1. Ga-Zn-O in the amorphous phase (Ga:Zn at. ratio 2:1), Ga atom (bonded to 5 O; to 4 O without the defect; 2.91 Å from the defect) at interstitial H (charge -1; as a hydroxyl; nearest metals Ga at 2.4 Å, Zn at 2.4 Å, Ga at 2.7 Å, Ga at 2.9 Å and Ga at 2.9 Å): LAK on r2SCAN geometries (remark: such values missed their lab check; a learned potential made the glass; metals trap two of the electrons, and in HSE06 such forms are almost never as stable as charge +1; includes a lasting rearrangement of the glass) nuclear quadrupole coupling constant C_Q of ⁷¹Ga 15.9 MHz
2. glassy HfSiO$_{4}$, reaction Hf-O + HCl → Hf-Cl + H-O of one molecule with one Hf-O bond, attack at Hf in 5-fold O coordination, leaving O attached to 1 Si and 1 Hf with a bond angle of 109°, at one 1.99 Å bond selected for a low-energy TS: r2SCAN+rVV10 (remark: a learned potential made the glass) zero-point shift in the energy of the molecular precursor state at the bond (free gas and empty glass as reference) 0.06 eV